When Ti₄TaC₅ (No. 87) is calculated with r²SCAN, the incompressibility is 279 GPa. When RbBiMnF6 (P312) is calculated with r2SCAN+U, the energy offset ΔE to the next same-spin valence band is 0.00 eV and the energy spacing ΔE between the α- and β-spin valence-band tops is 1.30 eV. We ran r2SCAN shifted to the HSE06 gap on palmierite-type potassium strontium sulfate and found that its n(0) is 1.60, its clamped-ion dielectric permittivity ε(∞) is 2.57, its refractive index at a wavelength of 589 nm is 1.61, its Δn (long-wavelength limit) is 0.001, its birefringence Δn at 589 nm is 0.001 and its Abbe number (ν_d) is 86. Measurements on K2Sr(SO4)2 (R-3m) find a refractive index of 1.569 (kalistrontite, at 589 nm). We ran r²SCAN on ZrTaGa (No. 46) and found that its average Bader charge of Zr is 1.23 e, its average Bader charge of Ta is 0.06 e and its average Bader charge of Ga is -1.30 e.